| Crystal | Space group | System | Functional | Remark | Result |
|---|---|---|---|---|---|
| orthorhombic VCs$_{3}$O$_{4}$ | Imm2 | with the lattice vectors of Cs$_{3}$TaO$_{4}$ | LDA+U | doubtful | harmonic mean of the directional hole effective masses 4.445 m_e |
| monoclinic C$_{4}$H$_{10}$F$_{4}$GeS$_{2}$ | P2$_{1}$/c | pressure: 6 GPa | r2SCAN+rVV10 | doubtful | harmonic mean of the directional hole effective masses 7.129 m_e |
| rhombohedral CaRb$_{2}$Se$_{2}$O$_{8}$ | R$\bar{3}$m | ε$_{biax}$ = -2.25% in the (0001) plane | GLLB-SC | - | harmonic mean of the directional hole effective masses 5.094 m_e |
| monoclinic Be$_{2}$Si$_{2}$BiAs$_{3}$ | C2 | - | DFT (PBEsol) | - | harmonic mean of the directional hole effective masses 0.186 m_e; median of the optical transition energies 3.693 eV |
| tetragonal AgK$_{2}$Br$_{7}$ | I4/mmm | - | LAK | - | harmonic mean of the directional hole effective masses 0.391 m_e |
| trigonal ZnBaO$_{2}$ | P3$_{1}$21 | - | optB88-vdW | - | harmonic mean of the directional hole effective masses 2.478 m_e |
| C6H8Br2N2Ni | P2/c | on the lattice of C6H8Cl2N2Ni | DFT-LDA | doubtful | harmonic mean of the directional hole effective masses 2.412 m_e |
| triclinic MgSiAsP | P1 | P1 site ordering, fraction of unlike pairs = 58% | SCAN | - | harmonic mean of the directional hole effective masses 0.334 m_e; energy difference ΔE with respect to the I212121 ordered configuration -0.214 meV per atom |
| CrSCl | Pmmn | +0.5% biaxial strain in the (001) plane | rev-vdW-DF2 | doubtful: the gap is so narrow that the bands may be inverted | harmonic mean of the directional hole effective masses 0.380 m_e |
| monoclinic Hg$_{6}$PbZnS$_{8}$ | Pm | - | DFT (PBEsol) | doubtful: the gap is so narrow that the bands may be inverted | harmonic mean of the directional hole effective masses 1.897 m_e |
| tetragonal SnHfBa$_{3}$O$_{7}$ | I4mm | - | r2SCAN meta-GGA | doubtful | harmonic mean of the directional hole effective masses 1.552 m_e |
| monoclinic Cd$_{4}$KRbCs$_{2}$P$_{4}$ | C2/m | - | DFT (PBEsol) | - | harmonic mean of the directional hole effective masses 0.080 m_e |
| monoclinic AsFCl2 | Cm, no. 8 | - | r2SCAN+D3(BJ) | doubtful: it relaxed to a cell whose proportions differ from the given one's by over 8% | harmonic mean of the directional hole effective masses 1.561 m_e; G$_{Hill}$ 3.99 GPa; modulus of elasticity (Hill average) 10.38 GPa; Poisson's ratio ν$_{H}$ in the Hill approximation 0.300 |
| hexagonal Ge$_{3}$SiC$_{4}$ | P$\bar{6}$m2 | uniaxial [11$\bar{2}$0] strain of -1% | rev-vdW-DF2 | - | harmonic mean of the directional hole effective masses 0.605 m_e; elastic strain energy 1.998 meV per atom; axial stress under uniaxial loading (tensile positive) -4.182 GPa |
| tetragonal Mn$_{2}$SiSe$_{4}$ | I$\bar{4}$2m | - | MVS | doubtful | harmonic mean of the directional hole effective masses 1.609 m_e |
| monoclinic GaAuNa$_{2}$F$_{6}$ | C2/m | - | GLLB-SC | doubtful | harmonic mean of the directional hole effective masses 6.666 m_e |